DFT results

Within OFR2, a neutral missing niobium atom (site 1 of 4) in TiNb$_{15}$ (space group Pm-3m) (32-atom supercell, Ti-rich conditions) (remark: doubtful: it includes the strain energy of another functional's geometry) is found to have a formation energy of 2.72 eV.
Aluminum replacing titanium in corundum-type titanium(III) oxide (space group R-3c) (substituted fraction x = 1/16) was studied in DFT (r2SCAN), where its substitution energy equals 0.40 eV.